amorphous In-Ga-Zn oxide (In:Ga:Zn = 2:3:1), In atom (with a share of the trapped electrons; neighbours O at 2.17, 2.21, 2.22, 2.23 and 2.30 Å; nearest metal Ga at 2.84 Å; 1.88 Å from the defect) at an O vacancy (charge 0; the missing O was bonded to 1 In and 2 Ga; nearest metals Ga at 1.5 Å, In at 1.9 Å, Ga at 2.4 Å, Ga at 3.3 Å and Ga at 3.7 Å)
functional: LAK on r²SCAN geometries
remark: such values missed their lab check, which had only other elements; a learned potential made the glass; the sign means little, as η is near 1
¹¹⁵In nuclear quadrupole coupling constant (C_Q): -98 MHz
quadrupolar asymmetry: 0.99

monoclinic zirconium dioxide, Hf–Ge defect pair (HfZr–GeZr), charge -1, spin 1/2, about C1 symmetry, nucleus: O with 3 Zr at 2.08 to 2.19 Å, 2.57 Å from the atom with the most spin
functional: r²SCAN on HSE06 geometries
remark: this charge is never the stable one; in a test radical the isotropic part was over 25% off the all-electron value
isotropic ¹⁷O HFCC: -34.0 MHz
¹⁷O dipolar hyperfine coupling T (A∥ = a<sub>iso</sub> + 2T): -4.98 MHz

fourth transition state in the aqueous cleavage of the Ge-O bond of Ge(OH)-OGeOH (a cluster model of GeO) by acid hydrolysis with H3O⁺, 3 further explicit waters, etchant at 1 mol/L, associative path; at this point: Ge-O breaks
functional: B3LYP-D4/C-PCM
Ge-O bond distance (bond to the leaving group): 2.688 Å
imaginary frequency magnitude: 54 cm-1

the aqueous cleavage of the Ti-N bond of Ti(OH)3-NHTi(OH)3 (a cluster model of the oxidised surface of a nitride of Ti) by H2SO4, 3 further explicit waters, etchant at 1 mol/L, its parts already together, a path on which the metal first binds the new group
functional: ωB97M-V/SMD//B3LYP-D4
remark: this method missed its lab check; includes the metal's uptake of water; the metal may hold too few waters; forms with a further bridge, which can be much lower, were left out
complexation free energy at 25 °C (reactant complex minus separated reactants): -87.8 kJ mol⁻¹
relative Gibbs energy of TS1 (Ti-O formation, 25 °C, separated reactants taken as zero): -70.6 kJ mol⁻¹
Gibbs energy of the Ti–O bond-forming transition state (TS2) at 25 °C measured from the reactants at infinite separation: -83.2 kJ mol⁻¹
G(TS3, Ti-N breaking) − ΣG(isolated reactants) at 25 °C: -71.6 kJ mol⁻¹

rhombohedral BaTiO3 (space group R3m), N on O's site
functional: r²SCAN with HSE06 band edges
remark: a charge may not be stable; the host's gap is unsure; this method missed its lab check
(+/0) charge transition level above the VBM: 1.54 eV
(+/0) charge transition level below the CBM: 2.41 eV
(0/−) charge transition level above the VBM: 1.67 eV
(0/−) charge transition level below the CBM: 2.29 eV

the reaction SiH2OCH(CH3)2* → SiHOCH(CH3)2* + H* on Si/Ti-terminated C54-TiSi2(131) (axes a < b < c)
functional: r²SCAN+rVV10//rev-vdW-DF2
remark: not checked against measurements
energy change of the surface reaction, each species adsorbed on its own: 0.11 eV

SiO<sub>2</sub>(101) (α-cristobalite, 4.9 single silanols/nm²), band of the O-H stretch of hydrogen-bonded OH bonded to Si (the lower in wavenumber of 2 such; one mode per cell) at the reacting site before the step Ta-O-H* + HfCl4 → Ta-O-HfCl3* + HCl (earlier: TaCl5 binds at O-H and loses Cl as HCl, then H2O replaces the grafted group's Cl with OH, releasing HCl (four times)), simulation cell of 1.6 nm²
functional: PBEsol
remark: such values missed their lab check in r2SCAN+rVV10
harm. freq.: 2750 cm-1

wurtzite aluminum nitride (space group P6<sub>3</sub>mc), Zn–Ca defect pair (ZnAl–CaAl), charge +1, spin 3/2, about Cs symmetry, nucleus: Al with 4 N at 1.86 to 1.90 Å, 1.9 Å from the atom with the most spin, mean of 2 alike, the higher in isotropic coupling's size of 2 such
functional: HSE06
remark: a state with opposed spins is lower; the ground state is unsure; the isotropic part lacks core polarization
smallest-magnitude principal value of the ²⁷Al hyperfine tensor: -8.74 MHz
intermediate-magnitude principal value of the ²⁷Al hyperfine tensor: -9.56 MHz
largest-magnitude principal value of the ²⁷Al hyperfine tensor: -9.75 MHz

NiCl2(10-14) with one added NiCl2 unit, reaction Ni(THF)2* + 2 Cl* → NiCl2(THF)2(g) at the added Ni atom (originally bonded to 4 Cl), 1.44 nm² cell
functional: r²SCAN+rVV10
remark: not checked against measurements
energy change on desorption of the etch product: 2.13 eV

initially bare Ge(100), with buckled dimers (p(2×2)), then modified (added Cl: 3.1 per nm²), recoil ejection of GeCl from the surface, kick along the outward normal to the group GeCl as a whole, which has 3 Ge-Ge bonds to the surface and whose Ge lies 2.03 Å below the highest atom, 1.28 nm² cell at 0 K
functional: r2SCAN
remark: this method missed its lab check on differences between elements' cohesive energies
frozen-fragment dissociation energy for loss of neutral GeCl: 4.70 eV

reaction Ni(dmap)2* → Ni(CH3N(CH3)CH2C(CH3)O)(dmap)* + H* on Al/Ni-terminated NiAl(110) precovered with 4.9 C2H5 per nm², 1.64 nm² cell, dmap: 1-dimethylamino-2-propoxide
functional: RPBE//rev-vdW-DF2
remark: the barrier may be too high, as the path starts above the reactants' lowest state
energy of the activated complex relative to the reactant in the gas phase: 2.75 eV

Si<sub>2</sub>Cl<sub>6</sub> on bare wurtzite-structured ZnO(10-10), coverage 0.75 per nm², reacted: split into Si2Cl5 (on O and Zn) and Cl (on Zn), 1 Si-Cl bond opened
functional: r²SCAN+rVV10
remark: not checked against measurements; other products may be lower
energy change on reactive adsorption of the gas-phase molecule (negative if exothermic): -3.90 eV

the aqueous cleavage of the Si-O bond of Si(OSiH3)F2-OSiH3 (a cluster model of SiO2) by water, 6 further explicit waters, in pure water, associative path
functional: ωB97M-V/SMD//B3LYP-D4
remark: this method missed its lab check
electronic energy of the post-reactive complex measured from the reactants at infinite separation: -29.4 kJ mol⁻¹

the first transition state in the aqueous cleavage of the Si-C bond of Si(OH)F2-CH3 (a cluster model of a low-k organosilicate) by water (helped by ethylenediamine), 3 further explicit waters, etchant at 1 mol/L, associative path; at this point: Si-O forms and 2 H transfers
functional: B3LYP-D4/C-PCM
Si-C bond distance (bond to the leaving group): 1.853 Å
imaginary frequency magnitude: 146 cm-1
r(Si–O, forming): 2.230 Å
angle between the forming bond and the leaving-group bond: 85 °

interstitial oxygen near the interface between amorphous HfO<sub>2</sub> and the underlying amorphous In<sub>2</sub>O<sub>3</sub>, in amorphous In<sub>2</sub>O<sub>3</sub>, 1.0 Å from interface 1, coordinated by 1 Hf and 2 In in charge state +2 and by 2 Hf and 2 In in charge state -2
functional: HISS
remark: one site in one model; a metastable level in HSE06; the glass itself may hold the carrier; the defect moves or rebonds away from this site; not converged with the cell's size; its depth differs with its charge; the same calculation in HSE06 missed its lab check
thermodynamic transition level ε(0/-1) relative to the valence band maximum of amorphous In<sub>2</sub>O<sub>3</sub>: 2.81 eV

4H-SiC (space group P63mc), interstitial Rh, 4H polytype, charge +1, spin 1, about C3v symmetry, nucleus: Si with 4 C at 1.79 to 2.04 Å and 1 Rh at 2.17 Å, 2.17 Å from the atom with the most spin, mean of 3 alike
functional: r²SCAN on HSE06 geometries
remark: the ground state is unsure
spin density integrated over the atom's Voronoi cell: 0.040 electrons

AlSb (F-43m) with 6.25% of the Sb atoms replaced by Se (1.1×10²¹ cm⁻³), ordered doping with neutral centers, lattice parameters constrained to undoped r2SCAN+rVV10 values, excluding spin-orbit coupling
functional: TASK on r²SCAN geometries
remark: the same calculation in HSE06 missed its lab check
calculated doping-induced band gap change between the host-like band edges: -0.079 eV

Ni(111) carrying one adatom, reaction NiCl2(N2H4)* + N2H4(g) → NiCl2(N2H4)2* at the added Ni atom (originally bonded to 3 Ni), cell area 1.30 nm²
functional: RPBE//r²SCAN+rVV10
remark: not checked against measurements; a state may be metastable
ligand uptake energy (negative = exothermic): -0.17 eV

InGaZnO<sub>4</sub> in non-crystalline form, reaction Ga-O + H2O → Ga-OH + H-O of one molecule with one Ga-O bond, at one typical 1.84 Å bond of the attacked GaO4 unit, leaving O shared by 2 Ga and 1 Zn, its other bonds at 118° and 122° to this one
functional: PBE0-D3(BJ) on r²SCAN+rVV10 geometries
remark: the same calculation in r2SCAN+rVV10 missed its lab check on reaction energies; a learned potential made the glass; other bonds change too; the search is unsure in glasses with a metal; the attacked bond doesn't fully break; includes a lasting rearrangement of the glass
reaction energy ΔE referenced to the isolated molecule and the bare glass, negative if favorable: 0.85 eV

amorphous ternary oxide containing gallium and zinc in a mole ratio of 1 to 5, Zn atom (neighbours O at 1.94, 1.98 and 2.05 Å; H at 1.66 Å; nearest metal Zn at 2.84 Å; 1.66 Å from the defect) at an O vacancy holding two H (charge 0; as two H on metals; the missing O was bonded to 2 Ga and 1 Zn; nearest metals Ga at 1.8 Å, Zn at 2.0 Å, Ga at 2.8 Å, Zn at 3.2 Å and Zn at 3.3 Å)
functional: r²SCAN ΔSCF
remark: not checked against measurements; a learned potential made the glass; includes a lasting rearrangement of the glass
ΔE<sub>B</sub>(Zn 2p) with respect to the pristine-film Zn average: 0.20 eV

an O vacancy with added H near the interface of amorphous Al2O3 on amorphous SiO2, 0.5 Å into the amorphous Al2O3 from interface 2
functional: HSE06
remark: one site in one model; shallow levels aren't counted; the passivant doesn't stay bonded at the defect; includes a wider rearrangement of the stack; probably a metastable form; its depth differs with its charge
thermodynamically stable charge state with E<sub>F</sub> at the valence band maximum of amorphous Al<sub>2</sub>O<sub>3</sub>: 3 e
thermodynamically stable charge state for E<sub>F</sub> at the a-Al<sub>2</sub>O<sub>3</sub> CBM: -1 e

monoclinic gallium(III) oxide, Si–Ca defect pair (SiGa–CaGa), charge 0, at a 6-fold site of Ga and a 4-fold site of Ga, C1 symmetry, local vibrational mode: the highest of 4, mainly a stretch of O-Si
functional: r2SCAN
modal KE fraction (O neighbour, 1.61 Å from defect Si): 0.63
kinetic energy distribution (KED) fraction for the Si atom in the defect: 0.34

pre-reaction complex of the gas-phase protolysis Ga(C<sub>2</sub>H<sub>5</sub>)<sub>2</sub>(OH) + H<sub>2</sub>O → Ga(C<sub>2</sub>H<sub>5</sub>)(OH)<sub>2</sub> + C<sub>2</sub>H<sub>6</sub>, total electron spin 0
functional: ωB97X-D3(BJ)
H–C separation for the bond created by the reaction: 3.13 Å
Mayer bond order of the H–C bond formed in the reaction: 0.00

monoclinic arsenic selenide, Ar at an interstitial site (Ar<sub>i</sub>)
functional: r²SCAN+rVV10
shortest Ar–Se separation, defect charge 0: 3.01 Å
shortest Ar–As separation, defect charge -2: 2.89 Å